Calculated properties

Task: estimate the DFT (r2SCAN) result for SmAcBe2O5(11-1) [P21/c].
Answer: E_surf 1.11 J/m²

Task: estimate the DFT (r2SCAN) result for HfIrSn(100) [F-43m].
Answer: E_surf 1.70 J/m²

Q: What does DFT (r2SCAN) give for the (11-23) surface of Hf6O [R-3]?
A: The E_surf is 1.97 J/m².

Q: What does DFT (r2SCAN) give for SrOs3RhB4(001) [P2]?
A: The E_surf is 1.96 J/m².

Q: What does DFT (r2SCAN) give for SrCaSn2O6(011) [Pmc21]?
A: The E_surf is 1.37 J/m².

Q: What does DFT (r2SCAN) give for the (001) surface of Ca5Fe2N4 [P4/ncc]?
A: The E_surf is 0.75 J/m².

Q: What does r2SCAN+rVV10 give for Ca4YAsS4(001) [Immm]?
A: The E_surf is 0.70 J/m².

Task: estimate the DFT (r2SCAN) result for the (0001) surface of Sr7LaPt2 [R-3m].
Answer: E_surf 0.30 J/m²

Task: estimate the DFT (r2SCAN) result for WB(20-21) [P63/mmc] (remark: perhaps lowered by a distortion).
Answer: E_surf 2.14 J/m²

Task: estimate the r2SCAN+rVV10 result for Cs2SnTe4(110) [C2] (remark: may be polar).
Answer: E_surf 0.21 J/m²

Task: estimate the DFT (r2SCAN) result for the (112) surface of PbLa2Se4 [I-42d].
Answer: E_surf 0.49 J/m²

Q: What does DFT (r2SCAN) give for the (100) surface of Pd2Cu11Zn7 [P4/mmm]?
A: The E_surf is 1.55 J/m².

Task: estimate the DFT (r2SCAN) result for the (010) surface of Mn4GeSi3 [P21].
Answer: E_surf 1.58 J/m²

Q: What does DFT (r2SCAN) give for GeSiB38As38(01-11) [P3] (remark: may be polar)?
A: The E_surf is 1.74 J/m².

Task: estimate the DFT (r2SCAN) result for the (10-12) surface of Ir2B3 [P63/mmc] (remark: perhaps lowered by a distortion).
Answer: E_surf 1.73 J/m²

Q: What does DFT (r2SCAN) give for ZrRuTe(100) [F-43m]?
A: The E_surf is 1.63 J/m².